K₂MgNp₃O₁₂ [P1̄, triclinic] by r2SCAN+U → field gradient Vzz (K) -0.65 ×10²¹ V/m², field gradient's asymmetry (K) 0.49, quadrupole coupling size (K) 0.945 MHz, highest NQR line (K) 0.491 MHz, field gradient Vzz (Mg) -0.85 ×10²¹ V/m², field gradient's asymmetry (Mg) 0.34
ScHf2AgN [P4/mmm] by r2SCAN → unscreened plasma energy of free electrons 3.28 eV, least unscreened plasma energy over polarisations 2.64 eV, lowest plasmon 9.35 eV, sunlight absorbed by an opaque piece 52 %, daylight through a 10 nm film 26 %, width of hyperbolic range 0.01 eV
Ca₂NiPt₄Ge₃ [P4̄m2, tetragonal] by r2SCAN → width of hyperbolic range 0.00 eV, mean interband ε2 from 800 to 2500 nm 33
C₂₄H₂₂Mn₃N₂₈ [C2, monoclinic] by r2SCAN+rVV10 → other spins edge below the valence band top 0.41 eV, other spins edge above the conduction band bottom 0.04 eV
Pd₃Cu₂Ag [P4/mmm, tetragonal] by r2SCAN → resistivity times mean free path along worst axis 13.8 ×10⁻¹⁶ Ω m²
CsAu(SeO₄)₂ [C2/m, monoclinic] by r2SCAN → elastic constant (C11) 25.9 GPa, elastic constant (C12) 16.7 GPa, elastic constant (C13) 9.2 GPa, elastic constant (C22) 124 GPa, elastic constant (C23) 12.9 GPa, elastic constant (C33) 31.4 GPa
NH₄HPO₃F [P1̄, triclinic] by HSE06 → theoretical band gap 7.52 eV
NpPd5Al2 [I4/mmm] by r2SCAN → mean Bader charge (Np) 1.47 e, mean Bader charge (Pd) -1.07 e, mean Bader charge (Al) 1.94 e